First-principles data

r2SCAN gives CaCoZnGa2 in P4/mmm an electrons per atom (filled shells, Co 3d) of 8.0, a band centre from the Fermi level (filled shells, Co 3d) of -2.26 eV, an electrons per atom (filled shells, Zn 3d) of 10, a band centre from the Fermi level (filled shells, Zn 3d) of -7.33 eV, an electrons per atom (filled shells, Ga 4s) of 1.4 and a band centre from the Fermi level (filled shells, Ga 4s) of -6.43 eV.

r²SCAN+rVV10 gives C7NBrF4 in Pna21 an electrons per atom (filled shells, F 2p) of 5.2 and a band centre from the valence band top (filled shells, F 2p) of -5.96 eV.

r2SCAN gives Hf2PdGa2 in P4/mbm an electrons per atom (filled shells, Hf 5d) of 3.0, a band centre from the Fermi level (filled shells, Hf 5d) of -2.18 eV, an electrons per atom (filled shells, Pd 4d) of 9.1, a band centre from the Fermi level (filled shells, Pd 4d) of -3.59 eV, an electrons per atom (filled shells, Ga 4s) of 1.0 and a band centre from the Fermi level (filled shells, Ga 4s) of -7.15 eV.

r2SCAN predicts that Zr2FeCu in P4/mmm has an electrons per atom (filled shells, Zr 4d) of 3.2, a band centre from the Fermi level (filled shells, Zr 4d) of -2.02 eV, an electrons per atom (filled shells, Fe 3d) of 6.8, a band centre from the Fermi level (filled shells, Fe 3d) of -1.74 eV, an electrons per atom (filled shells, Cu 3d) of 9.6 and a band centre from the Fermi level (filled shells, Cu 3d) of -3.43 eV.

r2SCAN gives La3Ru2Al3 in C2/m an electrons per atom (filled shells, Al 3p) of 2.0 and a band centre from the Fermi level (filled shells, Al 3p) of -1.84 eV.

r²SCAN+rVV10 predicts that C12H8FeN10 in C2/m has an electrons per atom (filled shells, H 1s) of 0.6 and a band centre from the valence band top (filled shells, H 1s) of -7.14 eV.

r2SCAN predicts that Ni3Pt4Sb in I4/mmm has an electrons per atom (filled shells, Ni 3d) of 8.8, a band centre from the Fermi level (filled shells, Ni 3d) of -1.95 eV, an electrons per atom (filled shells, Pt 5d) of 9.0, a band centre from the Fermi level (filled shells, Pt 5d) of -3.84 eV, an electrons per atom (filled shells, Sb 5s) of 1.6 and a band centre from the Fermi level (filled shells, Sb 5s) of -10.74 eV.

r2SCAN gives ZrTiSbP in P-3m1 an electrons per atom (filled shells, Sb 5p) of 3.6, a band centre from the Fermi level (filled shells, Sb 5p) of -2.95 eV, an electrons per atom (filled shells, P 3p) of 3.8 and a band centre from the Fermi level (filled shells, P 3p) of -4.06 eV.

r²SCAN+U predicts that BaFe4Sb2O12 in I4/m has an electrons per atom (filled shells, Ba 5p) of 5.9, a band centre from the valence band top (filled shells, Ba 5p) of -11.19 eV, an electrons per atom (filled shells, Fe 3d) of 5.6, a band centre from the valence band top (filled shells, Fe 3d) of -5.57 eV, an electrons per atom (filled shells, Sb 5s) of 0.7 and a band centre from the valence band top (filled shells, Sb 5s) of -8.04 eV.

r2SCAN predicts that ScMgRh in I4mm has an electrons per atom (filled shells, Sc 3d) of 1.9, a band centre from the Fermi level (filled shells, Sc 3d) of -2.03 eV, an electrons per atom (filled shells, Rh 4d) of 8.6 and a band centre from the Fermi level (filled shells, Rh 4d) of -2.75 eV.

r²SCAN+rVV10 predicts that Sc4SnSbTe2 in P2/m has an electrons per atom (filled shells, Sc 3d) of 1.8, a band centre from the Fermi level (filled shells, Sc 3d) of -2.60 eV, an electrons per atom (filled shells, Sn 5s) of 1.5, a band centre from the Fermi level (filled shells, Sn 5s) of -7.70 eV, an electrons per atom (filled shells, Sn 5p) of 3.4 and a band centre from the Fermi level (filled shells, Sn 5p) of -2.08 eV.

r²SCAN+rVV10 predicts that Na5CeS4 in Immm has an electrons per atom (filled shells, Ce 5d) of 1.7, an electrons per atom (filled shells, Ce 4f) of 1.2, a band centre from the valence band top (filled shells, Ce 4f) of -0.29 eV, an electrons per atom (filled shells, S 3p) of 5.1 and a band centre from the valence band top (filled shells, S 3p) of -2.85 eV.